DFT results

Compound, System, Functional, Remark, Result
a free-standing (110) film of 4 cation layers cut from anatase (I41/amd) TiO2, bare, HSE06 on r2SCAN+rVV10 geometries, not checked against measurements; the k-mesh can miss a band edge, "EA (bulk band edge, mean of both faces) 4.14 eV"
Cl-passivated Si(001)-(2×1) with rebonded SB step edges, "reaction SiH2(g) + Cl* → SiH2Cl* (insertion in a surface bond) at a surface Si atom that is rebonded to a step, cell cross-section 4.73 nm² parallel to the surface", RPBE//r2SCAN+rVV10, not checked against measurements; a higher saddle may lie on the way; other bonds change too; the product isn't quite the equation's, reverse reaction barrier 0.72 eV
amorphous indium gallium oxide with an atomic In:Ga ratio of 1:5, "O atom (neighbours Ga at 1.84 Å (which has 5 O), Ga at 1.86 Å (4 O), Ga at 2.06 Å (5 O); 2.51 Å from the defect) at interstitial H (charge -1; as H on metal; nearest metals Ga at 1.6 Å, Ga at 2.6 Å, Ga at 3.1 Å, Ga at 3.2 Å and Ga at 3.3 Å)", LAK ΔSCF on r2SCAN geometries, "not checked against measurements; a learned potential made the glass; usually not the lowest form at this charge; without the cell's charged background, about 0.2 eV higher per unit of positive charge", O 1s XPS binding energy shift vs. the mean over O atoms in the defect-free film -0.15 eV
the gas-phase dissociation AlHBr⁻ → AlH + Br⁻, -, ωB97M-V//ωB97X-D3(BJ), not checked against measurements, dissociation energy at 0 K 1.31 eV
polar Pca2₁ ZrO₂ with cation-site Gd and anion-site F fractions of 6.25% and 3.12% respectively, "σ = 0, one Zr₃₀Gd₂O₆₂F₂ SQS supercell, coherent polarization reversal with polar/spacer layer exchange", r2SCAN, not checked against measurements, ferroelectric switching barrier 47.0 meV per formula unit; energy difference between the reversed and initial states at fixed dopant positions 29.4 meV per formula unit; Psp (half the switching charge along c) 47.5 μC/cm²
gas-phase dissociative electron attachment e⁻ + SiH2(OMe2) → SiH2⁻ + Me2O, -, B2GP-PLYP-D3(BJ)//ωB97X-D3(BJ), not checked against measurements, reaction threshold energy from thermochemistry at 0 K -0.18 eV
wurtzite Zn₀.₆₇Mg₀.₃₃O with 4.17% of the anions replaced by S, "zero stress, one Zn₃₂Mg₁₆O₄₆S₂ special quasirandom structure (SQS)", r2SCAN, not checked against measurements, squared thickness-mode coupling factor k_t² 11.7 %
bare (110) face of molybdenum, "reaction Ti(NMe2)4 → C8H23N4Ti* + H* (by C-H scission; Ti(NMe2)4 = tetrakis(dimethylamido)titanium), cell footprint 1.12 nm²", r2SCAN+rVV10, -, q_Bader of the reacting Mo atom at the transition state 0.09 e; q_Bader of the reacting C atom at the transition state 0.17 e; q_Bader of the reacting H atom at the transition state -0.18 e